Computed values

- amorphous In-Zn-O with In:Zn = 1:1, Zn atom (with a share of the trapped electrons; neighbours O at 1.98, 2.01 and 2.03 Å; nearest metal In at 2.61 Å; 2.52 Å from the defect) at interstitial H (charge -1; as a hydroxyl; nearest metals Zn at 2.3 Å, In at 2.5 Å, Zn at 2.5 Å, Zn at 2.7 Å and In at 3.0 Å): DFT (r2SCAN) (remark: not checked against measurements; a learned potential made the glass; it may ionize in a larger cell; metals trap two of the electrons, and in HSE06 such forms are almost never as stable as charge +1; includes a lasting rearrangement of the glass; without the cell's charged background, about 0.2 eV higher per unit of positive charge; with the core hole its sign may differ) Zn 1s binding energy shift in the initial-state approximation, relative to the Zn mean in the pristine film 0.70 eV, initial-state Zn 1s core-level binding energy shift relative to the same atom in the defect-free structure 0.64 eV